Calculated properties

lone tantalum adatom on suspended monolayer 1H-MoSe2 with one Mo and three of its coordinating Se atoms missing, cut from the upper surface (where it lands from below) was studied in r2SCAN+rVV10, where its atoms-in-molecules (AIM) charge on Ta equals 1.23 e, its site-projected moment of Ta (Hirshfeld scheme) equals 0.10 Bohr magnetons, its net spin magnetization equals 1 Bohr magnetons, its shortest tantalum–selenium distance equals 2.48 Å and its shortest tantalum–molybdenum distance equals 3.00 Å.
Within rev-vdW-DF2//r2SCAN+rVV10, the reaction Al(Me2amd)3* → Al vacancy + Al(Me2amd)3(g) (Me2amd = N,N'-dimethylacetamidinate) at a top Al atom (originally bonded to 5 F) on α-AlF3 (11-20) surface (1.39 nm² cell) (remark: not checked against measurements; a state may be metastable) is found to have a desorption energy of the etching product of 3.85 eV.
Within r²SCAN, interstitial fluorine in Ti2AlN [P63/mmc] (most stable site, F next to 3 Al and 2 Ti) (remark: rough, from a coarse k-mesh) is found to have a V_rel of 4.1 Å^3.
Within r2SCAN on r2SCAN+rVV10 geometries, a surface Ga atom (bonded to 3 N, and to O of the adsorbate; 0.1 Å below the adsorbate-free surface's top heavy atom; one of 5 alike) beside reacted W(CO)6 (split into C6O5W (on Ga and N) and O (on Ga)) on bare, unpassivated (10-10) GaN (coverage 1.01 per nm²) (remark: other products may be lower) is found to have an atoms-in-molecules (AIM) charge on Ga in the ground state of 1.63 e, a Bader charge of Ga with the core hole (hole charge included) of 1.93 e and a highest minus lowest initial-state Ga 2p3/2 core-level shift (CLS) among like atoms of 0.66 eV.
Interstitial chromium in zinc-blende SiC (charge +1, 5 unpaired electrons, no free-carrier scattering) was studied in r2SCAN + T-matrix and Boltzmann transport (remark: this method missed its lab check on dopants that give free carriers; the defect's scattering is probably a little low; leaves out scattering by the defect's spin or reorientation; may not be converged in the phonon mesh), where its κph (T = 300 K, n_def = 1 × 10¹⁷ cm⁻³) equals 503 W m-1 K-1, its κph (T = 300 K, n_def = 1 × 10¹⁸ cm⁻³) equals 490 W m-1 K-1, its lattice thermal conductivity at 300 K for a defect concentration of 1 × 10¹⁹ cm⁻³ equals 402 W m-1 K-1 and its lattice thermal conductivity at 300 K for a defect concentration of 1 × 10²⁰ cm⁻³ equals 222 W m-1 K-1.
The reaction O-Ta(NMe2)3(OH)* + H2O → O-Ta(NMe2)2(OH)2* + HNMe2 (co-reactant's ligand exchange; following O-H* + Ta(NMe2)5 → O-Ta(NMe2)4* + HNMe2 and then O-Ta(NMe2)4* + H2O → O-Ta(NMe2)3(OH)* + HNMe2; the grafted Ta is bonded to one O of the surface) on α-cristobalite SiO2(101) with 4.9 single silanols per nm² (1.63 nm² cell) was studied in RPBE//r2SCAN+rVV10 (remark: not checked against measurements), where its E(pre-reaction complex) − E(surface) − E(gas-phase reactant) equals -0.40 eV, its E_rxn (non-interacting reactants to non-interacting products) equals -0.70 eV, its relative energy of the adsorbed product state before desorption (separated reactants = 0) equals -0.79 eV and its ΔE for desorption of the volatile product equals 0.09 eV.
the reaction H2O* → OH* + H* on Ru(0001) precovered with 0.6 cymene per nm² (1.59 nm² cell, cymene: p-cymene) was studied in harmonic transition-state theory on RPBE//rev-vdW-DF2, where its decadic logarithm of the forward rate coefficient in s⁻¹ at 200 °C equals 6.2, its decadic logarithm of the forward rate coefficient in s⁻¹ at 300 °C equals 7.2, its decadic logarithm of the forward rate coefficient in s⁻¹ at 400 °C equals 8.0 and its lg(k_rev/s⁻¹) at 300 °C, site-normalised, unit coverages equals 5.0.
Within HSE06, La on Zr's site next to a vacancy of O in monoclinic ZrO2 [P21/c] (charge -2, spin 1/2, on the O site with 3 Zr at a mean 2.09 Å, about C1 symmetry, nucleus: Zr with 6 O at 2.05 to 2.35 Å, 3.31 Å from the atom with the most spin) is found to have an integrated spin magnetization in the atom's Voronoi volume of -0.028 electrons, a s-orbital spin population in the atom's PAW sphere of -0.006 electrons and a Nd↑ − Nd↓ in the atom's PAW sphere of -0.026 electrons.
The etch step (*Si)GeH2Cl + H2O(g) → *SiH + GeH2Cl(OH)(g) (H2O breaking the last Ge-Si back bond) on H-terminated Si(111) (one H per surface Si atom) (1.15 nm² cell) was studied in transition-state theory on HSE06-D3(BJ)//r2SCAN+rVV10 with a CCSD(T) cluster correction (remark: r2SCAN+rVV10 missed its lab check on barriers; a lower path may exist), where its log10 of the forward rate per vacant site (s⁻¹) from the gas at a reactant partial pressure of 1 Torr and 25 °C equals -28.9, its log10 of the forward rate per vacant site (s⁻¹) from the gas at a reactant partial pressure of 1 Torr and 250 °C equals -15.6, its log10 of the forward rate per vacant site (s⁻¹) from the gas at a reactant partial pressure of 1 Torr and 600 °C equals -8.4, its base-10 logarithm of the first-order rate constant in s⁻¹ for reaction of the adsorbed reactant at 25 °C equals -23.1 and its base-10 logarithm of the first-order rate constant in s⁻¹ for reaction of the adsorbed reactant at 250 °C equals -8.9.
The band of the bend of OH bonded to two Hf (the highest in wavenumber of 4 such; one mode per cell) at the reacting site after the step O-H* + SiCl4 → O-SiCl3* + HCl on hydroxylated m-HfO2(-111) with 2.3 terminal and 2.3 bridging OH groups per nm² (1.3 nm² cell) was studied in rev-vdW-DF2 (remark: such values missed their lab check in r2SCAN+rVV10; the product may have lower forms), where its wave number (harmonic) equals 1035 cm⁻¹.
the transition state of the gas-phase protolysis Ti(N(CH3)2)4 + (CH3)3CNH2 → Ti((CH3)3CNH)(N(CH3)2)3 + HN(CH3)2 (singlet path) was studied in ωB97X-D3(BJ), where its absolute value of the imaginary frequency equals 1232 cm⁻¹, its additional inter-reactant Ti–H bond distance equals 2.17 Å, its bond order (Mayer) of the additional Ti···H bonding interaction between the reactants equals 0.12 and its Hirshfeld partial charge summed over the first reactant's atoms equals 0.03 e.
Within PBEsol ΔSCF on r2SCAN+rVV10 geometries, a Cl atom (in Cl2MoO; bonded to Mo, and to Ti of the surface; Cl-Mo 2.41 Å, Cl-surface Ti 2.46 Å) of reacted MoOCl4 (split into Cl2Mo (on Si and Ti), O (on Si and Ti) and 2 × Cl (on Ti)) on bare (001) surface of C54-TiSi2 (coverage 0.64 per nm²) (remark: its lab check passed, but had no case like this; the thin slab distorts; the surface is metastable, as it has a lower form; other products may be lower) is found to have a binding energy of the Cl 2p3/2 photoemission line (zero at the Fermi level, calibrated using one measured line) of 199.03 eV.
Within r2SCAN+rVV10, the ligand transfer F* + GaCl3 → Cl* + GaFCl2, which hands Cl to a top Zr atom (originally bonded to 6 F) on β-phase ZrF4(-111) (1.80 nm² cell) is found to have a ΔZPE of activation from the adsorbed state of 0.00 eV, a zero-point energy correction to the transition-state energy, relative to the separated reactants of 0.04 eV, a ZPE correction to the adsorption energy before reaction of 0.03 eV and a ΔZPE of reaction (separated reactants → separated products) of 0.00 eV.
Within vdW-DF2, SiHCl3 adsorbed on θ-TaN(0001), with a full layer of NH in the places of the next N (coverage 1.12 per nm², intact) (remark: not checked against measurements; an idealized termination) is found to have an adsorption energy E_ads (negative = exothermic) of -0.39 eV.
A Zn atom (bonded to 3 O and 1 H; to 4 O without the defect; 1.79 Å from the defect) at an O vacancy holding one H (charge -1; as H on metal; the missing O was bonded to 1 In and 2 Zn; nearest metals Zn at 1.2 Å, In at 1.8 Å, Zn at 2.0 Å, Zn at 3.2 Å and Zn at 3.3 Å) in a-In–Ga–Zn–O with cation ratio In:Ga:Zn = 2:1:3 was studied in r²SCAN (remark: such values missed their lab check; a learned potential made the glass; it may ionize in a larger cell; metals trap two of the electrons, and in HSE06 such forms are almost never as stable as charge +1), where its ⁶⁷Zn quadrupolar coupling constant C_Q equals -18.7 MHz and its quadrupole asymmetry parameter η equals 0.85.
thermal (non-plasma) ALD of Co onto Co(0001) with sequential Co(tmeda)Cl2 and SiH4 exposures, Co(tmeda)Cl2 first (doses: 10 Pa for 2 s then 100 Pa for 10 s, with 5 s purges, tmeda: tetramethylethylenediamine) was studied in a mean-field microkinetic model on r2SCAN+rVV10//rev-vdW-DF2 (worse than guessing on published processes) (remark: this model missed its lab check; the model has no sink for the precursor's carbon, so any that stays limits growth; some by-products' volatility is assumed; saturation is unsure, as dense layers rebuild the surface; no growth of Co, with solid Si favoured; that may be false, as this functional puts deposition too far uphill), where its net number of Co atoms deposited per unit area per cycle at 100 °C equals 0.00 atoms/nm², its net number of Co atoms deposited per unit area per cycle at 200 °C equals 0.00 atoms/nm² and its net number of Co atoms deposited per unit area per cycle at 300 °C equals 0.00 atoms/nm².